Calculated properties

Nb4CrFeB4 (P4/m) | DFT (LDA) | ΔHf: -0.67 eV/atom
SrIn (R-3m, #166), initial structure: CuPt type | HSE12s | stiffness matrix element C13: 13.80 GPa | stiffness matrix element C33: 65.72 GPa | stiffness matrix element C44: 19.61 GPa | energy relative to the R-3m phase: 143.5 meV per atom | ν_VRH: 0.337 | aggregate compressional wave velocity VP: 2.753 km/s
WZrS₂Se₂ (P3m1, #156) | r²SCAN+rVV10 | ΔHf: -1.04 eV/atom
UCr₄C₄ (I4/m, #87) | SevenNet-l3i5 (machine-learned potential) | bulk modulus K: 177 GPa
InGaAlSb₃ (P3m1, #156) | DFT-PBEsol (remark: without LO-TO splitting) | highest-frequency Γ mode without LO–TO splitting: 311 cm-1
C6H8N10O10 (P-1), +0.5% biaxial strain in the (001) plane | r²SCAN+D3(BJ) (remark: doubtful: the cell may not be fully relaxed) | direction-averaged hole mass mh (harmonic mean): 2.673 m_0 | strain energy: 0.069 meV per atom
Pd₄Ag₅ (Immm, #71) | DFT (r2SCAN) | average volume per atom: 16.1 Å³ per atom
Mn₆CAs₂ (P-31m, #162), 10 GPa | DFT-PBEsol | stiffness matrix element C13: 191.9 GPa | stiffness matrix element C33: 437.1 GPa | stiffness matrix element C44: 32.35 GPa | maximum site-projected spin moment: 0.157 Bohr magnetons | ν_VRH: 0.393 | aggregate compressional wave velocity VP: 6.443 km/s
Co₃PdNi₂ (P2/m, #10) | DFT-PBEsol | lowest optical-branch frequency at the BZ center (negative for an imaginary mode): 109.3 cm-1
Y₃Fe₂Co₆Ni (R-3m, #166) | DFT-PBEsol | ΔHf: -0.18 eV/atom
Cs3NaTe4 (Immm) | DFT-PBEsol | average volume per atom: 47.0 Å³ per atom
CaAg₂Al (P6₃/mmc, #194) | DFT-PBEsol | ΔHf: -0.29 eV/atom
PtZn₂Al (P6₃/mmc, #194) | DFT-PBEsol | electronic density of states near the Fermi level (within about 0.2 eV): 0.222 states/eV per atom
Ti2IrCo (R-3m) | hybrid DFT (HSE06) | magnetic moment: 0.00 μB per atom
Ta₃Mn₈Cd (P3m1, #156) | DFT-PBEsol | ρ: 11.94 g/cm3 | average distance from each atom to its closest neighbor: 2.465 angstrom | lattice constant a: 4.737 angstrom | unit-cell parameter c: 7.834 angstrom | mean Cd-site bond distance (CN = 16): 2.819 angstrom
AgPd₄Sn (F-43m, #216), lattice parameters set to AgCu₄Sn values | DFT (LDA) | electronic density of states near the Fermi level (within about 0.2 eV): 0.511 states/eV per atom
InAl5SbAs5 (P3m1) | PBE0 | calculated E_gap: 1.90 eV
RbCrSe₂ (R-3m, #166), parallel spin alignment | TASK | maximum site-projected spin moment: 3.185 Bohr magnetons
monoclinic Cu₂SiS₃ | DFT-PBEsol | electron effective mass: 0.21 m_0
Ti₂RuNi₂Ga₅ (P4/mmm, #123) | hybrid DFT (HSE06) (remark: doubtful: it includes the strain energy of another functional's geometry) | ΔHf: -0.49 eV/atom
CrPS4, sheet | rev-vdW-DF2 | magnetic moment: 0.50 μB per atom
Hg₃Zn₅S₆Se₂ (P3m1, #156) | DFT (r2SCAN) | ΔHf: -0.63 eV/atom
β-MnB, moments alternating up-down-up-down | DFT (r2SCAN) | magnetic moment: 0.00 μB per atom; vs lab value: MnB (Pnma): saturation moment per atom 0.97 μB (0 K)
TiHfCN (R3m, #160) | PET-OMAD-S (machine-learned potential) | average volume per atom: 10.7 Å³ per atom
In₆TeSe₂S₃ (P3m1, #156) | r²SCAN+D3(BJ) | ΔHf: -0.64 eV/atom
C₄H₆N₂Te₃ (P2₁/c, #14) | r²SCAN+D3(BJ) | average volume per atom: 15.7 Å³ per atom
Pt₂B (Pnnm, #58), 16 GPa | DFT (r2SCAN) | electronic density of states near the Fermi level (within about 0.2 eV): 0.212 states/eV per atom
Co₃Zn (R-3m, #166) | DFT-PBEsol | average volume per atom: 11.0 Å³ per atom
UPdAs₂ (P4/nmm, #129) | BLYP | calculated E_gap: 0.00 eV
Ba₄Zr₃O₁₀ (I4/mmm, #139) | rigid-ion Morse (force field) | Voigt–Reuss–Hill shear modulus: 73.86 GPa | Young's modulus (Voigt–Reuss–Hill average): 188.8 GPa | stiffness matrix element C11: 324.0 GPa | stiffness matrix element C12: 68.05 GPa | stiffness matrix element C13: 60.60 GPa | stiffness matrix element C33: 258.8 GPa
Ni₇Li₃ (C2/m, #12) | BEEF-vdW | magnetic moment: 0.32 μB per atom
Al₄N₃P (Cm, #8) | TASK | photon energy at which the absorption coefficient reaches 10 μm⁻¹: 5.043 eV | R at 589 nm: 15.44 % | optical constant n at 589 nm: 2.294 | optical extinction coefficient at a wavelength of 589 nm: 0.013 | optical constant n at 193 nm: 2.890 | optical extinction coefficient at a wavelength of 193 nm: 1.009